Simulation summary

B<sub>2</sub>NSb (P-6m2)
functional: LDA
ΔH<sub>f</sub>: 1.51 eV atom⁻¹

TiSn<sub>2</sub>SSe<sub>5</sub> (P3m1)
functional: LDA
bulk modulus B: 41 GPa

CaZnO<sub>2</sub> (P-4m2), +1.5% biaxial (001) strain at constant perpendicular cell length
functional: MACE-MPA-0+D3(BJ) (machine-learned potential)
remark: without LO-TO splitting
top zone-centre optical mode: 442 cm-1

Y4Co4CuP8 (Amm2)
functional: PBE
V/N: 15.9 Å³/atom

PdNi<sub>3</sub>Si<sub>4</sub> (Amm2)
functional: PBE
near-Fermi-level density of states (DOS, window half-width ≈ 0.2 eV): 0.277 states/eV per atom

ZnZrBr6 (R-3)
functional: PBE
theoretical E<sub>g</sub> (direct): 2.114 eV

Nb<sub>5</sub>As<sub>4</sub> (I4/m)
functional: AM05
near-Fermi-level density of states (DOS, window half-width ≈ 0.2 eV): 0.392 states/eV per atom

Ge<sub>9</sub>Si<sub>5</sub> (R3m), (0001) plane strained biaxially by -0.8%
functional: PBEsol
total energy per atom referenced to zero strain: 1.673 meV atom⁻¹
average in-plane normal stress (+ tensile, − compressive): -1.516 GPa

Ba2ZrTiO6 (Fm-3m), at 10 GPa
functional: HSE06
theoretical E<sub>g</sub> (direct): 3.979 eV

ordered In<sub>0.5</sub>Ga<sub>0.5</sub>P<sub>0.5</sub>As<sub>0.5</sub> (P3m1), +2.4% biaxial (0001) strain at constant perpendicular cell length
functional: GFN1-xTB (tight binding)
wavenumber of the lowest-lying optical phonon at the Brillouin zone centre (negative if imaginary): 45.05 cm-1

TaMoS3Te (P3m1)
functional: LDA
remark: doubtful: it includes the strain energy of another functional's geometry
ΔH<sub>f</sub>: -0.94 eV atom⁻¹

AgPd (P3m1)
functional: AM05
near-Fermi-level density of states (DOS, window half-width ≈ 0.2 eV): 0.702 states/eV per atom
average Fermi velocity: 4.416 10⁵ m/s

MnFe<sub>3</sub> (C2/m), P = 2 GPa
functional: PBE
remark: doubtful
unit-cell parameter a: 8.283 Å
lattice constant b: 2.475 Å
c: 4.344 Å
density: 8.413 g/cm3
nearest-neighbor distance averaged over all atoms: 2.475 Å
shortest bond length from Fe to its first coordination sphere: 2.475 Å

RbLaHf2O6 (P4/mmm)
functional: MACE-MPA-0 (machine-learned potential)
elastic stiffness c44: 83.53 GPa

ordered PtIn<sub>1.5</sub>Al<sub>0.5</sub> (Cmmm)
functional: r2SCAN
near-Fermi-level density of states (DOS, window half-width ≈ 0.4 eV): 0.375 states/eV per atom

cubic HfO<sub>2</sub> (Fm-3m)
functional: r2SCAN
hole effective mass (harmonic mean over directions): 0.710 m0

HfS2 (P63mc)
functional: optB86b-vdW
hole effective mass (harmonic mean over directions): 0.791 m0

Y<sub>2</sub>Ni<sub>3</sub>Ga<sub>9</sub> (Cmcm)
functional: PBE
V/N: 16.2 Å³/atom

CuAu-I ordered InGaAs2 (P-4m2)
functional: r2SCAN
Debye temperature from elastic constants: 289.9 K

Cd<sub>2</sub>AsCl (P3m1)
functional: PBE
V/N: 31.1 Å³/atom

InScZnO4 (R3m)
functional: PBEsol
elastic stiffness c13: 95.61 GPa
elastic stiffness c33: 227.0 GPa
elastic stiffness c44: 51.46 GPa
VRH Poisson's ratio: 0.347
isotropic aggregate V<sub>P</sub>: 6.457 km/s
transverse sound velocity v<sub>t</sub> of the polycrystalline aggregate: 3.127 km/s

TlBiMo<sub>2</sub>O<sub>6</sub> (Pmm2), (100) plane strained biaxially by -1.5%
functional: r2SCAN+rVV10
first-shell O bond distance (max.): 2.203 Å
lattice strain perpendicular to the (100) planes: 1.321 %

t-ZrO<sub>2</sub>, +2% uniaxial strain parallel to [110]
functional: PBEsol
wavenumber of the lowest-lying optical phonon at the Brillouin zone centre (negative if imaginary): 93.07 cm-1
direction-averaged optical dielectric constant: 5.608
n<sub>∞</sub> (orientational average): 2.368
expt.: ZrO2 (tetragonal, P42/nmc): refractive index = 2.05 (film, visible region, approximate); unstrained ZrO2 (tetragonal, P42/nmc): electronic permittivity = 4.9 (orientation average)

ZnSnN<sub>2</sub> (R-3m)
functional: PBE+D3(BJ)
ΔH<sub>f</sub>: -0.04 eV atom⁻¹